KIn$_{3}$As$_{2}$Se$_{2}$ [P$\bar{4}$m2]
functional: SG4
remark: without LO-TO splitting
highest optical phonon frequency at Γ: 226 1/cm

Fe$_{4}$Ag$_{3}$Pt$_{2}$ [Imm2]
functional: PET-OMat-S (machine-learned potential)
remark: without LO-TO splitting
highest optical phonon frequency at Γ: 221 1/cm

NiCu$_{4}$Al$_{5}$ [P3m1]
functional: PET-OMat-S (machine-learned potential)
remark: without LO-TO splitting
highest optical phonon frequency at Γ: 341 1/cm

L12 TiPd3 [Pm-3m], +2.4% biaxial strain in the (111) plane
functional: PBEsol
remark: without LO-TO splitting
highest optical phonon frequency at Γ: 215 1/cm

MgCdHg$_{2}$Se$_{4}$ [R3m]
functional: PET-MAD-S 1.6+D3(BJ) (machine-learned potential)
remark: without LO-TO splitting
highest optical phonon frequency at Γ: 304 1/cm

Sn2Te5 [C2/m]
functional: PET-MAD-S 1.6 (machine-learned potential)
remark: without LO-TO splitting
highest optical phonon frequency at Γ: 178 1/cm

Tl2ZnF4 [I4/mmm]
functional: PBEsol
remark: without LO-TO splitting
highest optical phonon frequency at Γ: 398 1/cm

CoPdSn$_{2}$ [P$\bar{3}$m1]
functional: vdW-DF
remark: without LO-TO splitting
highest optical phonon frequency at Γ: 186 1/cm

MnCo$_{2}$B$_{4}$ [Immm]
functional: PET-OMat-S (machine-learned potential)
remark: without LO-TO splitting
highest optical phonon frequency at Γ: 908 1/cm

AsCl$_{3}$ [R$\bar{3}$], P = 4 GPa
functional: rev-vdW-DF2
remark: without LO-TO splitting
highest optical phonon frequency at Γ: 346 1/cm

BaZrN$_{2}$ [R$\bar{3}$m]
functional: SevenNet-0 (machine-learned potential)
remark: without LO-TO splitting
highest optical phonon frequency at Γ: 604 1/cm

LaLuAl$_{2}$O$_{6}$ [R32]
functional: SevenNet-l3i5 (machine-learned potential)
remark: without LO-TO splitting
highest optical phonon frequency at Γ: 725 1/cm

C$_{16}$H$_{8}$N$_{2}$ [P$\bar{1}$]
functional: PET-OMat-S+D3(BJ) (machine-learned potential)
remark: without LO-TO splitting
highest optical phonon frequency at Γ: 3152 1/cm

Ni$_{7}$Au$_{2}$ [P$\bar{3}$1m]
functional: MACE-MPA-0 (machine-learned potential)
remark: without LO-TO splitting
highest optical phonon frequency at Γ: 255 1/cm

Mn2V3Pt2Ni3 [P4/mmm]
functional: r2SCAN
remark: doubtful; without LO-TO splitting
highest optical phonon frequency at Γ: 275 1/cm

CrPt4RhP [P4/mmm]
functional: PBEsol
remark: without LO-TO splitting
highest optical phonon frequency at Γ: 353 1/cm

HfRh6Ga [P4/mmm]
functional: PET-OMat-S (machine-learned potential)
remark: without LO-TO splitting
highest optical phonon frequency at Γ: 210 1/cm

Mg2Hf2Sc [I4/mmm]
functional: PET-OMat-S (machine-learned potential)
remark: without LO-TO splitting
highest optical phonon frequency at Γ: 262 1/cm

Fe$_{7}$Rh$_{3}$PdNi$_{3}$ [P4mm]
functional: PET-OMat-S (machine-learned potential)
remark: without LO-TO splitting
highest optical phonon frequency at Γ: 265 1/cm

LiSr$_{2}$CuO$_{4}$ [P4/mmm]
functional: PBEsol
remark: without LO-TO splitting
highest optical phonon frequency at Γ: 591 1/cm

CoPt$_{3}$Fe$_{12}$ [P4/mmm]
functional: EAM (force field)
remark: doubtful: it relaxed to a cell whose proportions differ from the given one's by over 8%; without LO-TO splitting
highest optical phonon frequency at Γ: 322 1/cm

Rh3In4 [R-3m]
functional: PET-OMat-S (machine-learned potential)
remark: without LO-TO splitting
highest optical phonon frequency at Γ: 179 1/cm

Ga$_{4}$BAs$_{2}$Sb$_{3}$ [Imm2]
functional: SevenNet-0+D3(BJ) (machine-learned potential)
remark: without LO-TO splitting
highest optical phonon frequency at Γ: 556 1/cm

Nb$_{2}$AlN [P6$_{3}$/mmc]
functional: PET-OMat-S (machine-learned potential)
remark: without LO-TO splitting
highest optical phonon frequency at Γ: 608 1/cm